Calculated properties

| Crystal | Case | Theory | Remark | E_ads of the molecule (negative = bound) [eV] |
|---|---|---|---|---|
| methylated amorphous SiO2 (a model of SiOCH), with 2.8 Si-CH3 and 1.4 OH per nm² | (diisopropylamino)silane adsorbed, 1.45 nm² cell | ωB97M-V//r2SCAN+rVV10 | not checked against measurements; one patch of a glass that a learned potential made; the slab may have a lower form | -0.80 |
| a-Al2O3 with a surface OH coverage of 7.2 per nm² | Mo(CO)6 adsorbed on a full inhibitor layer of methanethiol (bound by MeSH + OH* → CH3S* + H2O; 4.5 per nm²), 1.11 nm² supercell | rev-vdW-DF2//r2SCAN+rVV10 | not checked against measurements; includes a rearrangement of the surface; one patch of a glass that a learned potential made; the slab has a lower form | -0.54 |